Calculated properties

MACE-MPA-0 (machine-learned potential) run on In₃ZnLaBa (space group P3m1, No. 156) (remark: doubtful: the cell and its end members may not have kept one structure) finished: mixing energy relative to BaLaZn₄ and BaLaIn₄ in the P6/mmm structure = -17.9 meV/atom
HSE06 run on InZn₃LaBa (space group P3m1, No. 156) (remark: doubtful: the cell and its end members may not have kept one structure) finished: mixing energy relative to BaLaZn₄ and BaLaIn₄ in the P6/mmm structure = -34.16 meV/atom